Simulation summary

Sn4Se9 (space group P-3m1)
functional: r2SCAN+rVV10
remark: the magnetic order is undecided
net spin moment: 0.00 μB/atom

hexagonal KYO2 (space group P63/mmc, hexagonal)
functional: DFT-HSE06
net spin moment: 0.00 μB/atom

monoclinic LiCuO2 (space group P21/m, monoclinic)
functional: r2SCAN+U+rVV10
net spin moment: 0.00 μB/atom

orthorhombic trimagnesium diborate (space group Pnnm, orthorhombic)
functional: r2SCAN+rVV10
net spin moment: 0.00 μB/atom

Cs2WS4 (space group Pnma)
functional: HSE06+D3
net spin moment: 0.00 μB/atom

orthorhombic Sc2GeO5 (space group Pnma, orthorhombic)
functional: DFT-HSE06
net spin moment: 0.00 μB/atom

tetragonal Ni2InSi2 (space group I4/mmm, tetragonal)
functional: DFT-r2SCAN
net spin moment: 0.00 μB/atom

cubic PbZn31Te32 (space group P-43m, cubic)
functional: r2SCAN+rVV10
net spin moment: 0.00 μB/atom

hexagonal SbTe2 (space group P63mc, hexagonal)
functional: r2SCAN+D4
net spin moment: 0.00 μB/atom

tetragonal Cs5Ga2Al3Te10 (space group I4/mcm, tetragonal)
functional: r2SCAN+rVV10
net spin moment: 0.00 μB/atom

CaTl3 (space group Pm-3m)
functional: DFT-PBEsol
net spin moment: 0.00 μB/atom

chalcopyrite InGaP2 (space group I-42d)
functional: HSE06+D3
net spin moment: 0.00 μB/atom

trigonal Pt4AlTe4Br3 (space group P-3m1, trigonal)
functional: r2SCAN+rVV10
net spin moment: 0.00 μB/atom

cubic Hf13Ta3N16 (space group Pm-3m, cubic)
functional: DFT-r2SCAN
net spin moment: 0.00 μB/atom

orthorhombic LiAl6Sb6I (space group Pmn21, orthorhombic)
functional: r2SCAN+rVV10
net spin moment: 0.00 μB/atom

monoclinic Ni2AlGe (space group P21, monoclinic)
functional: DFT-r2SCAN
net spin moment: 0.00 μB/atom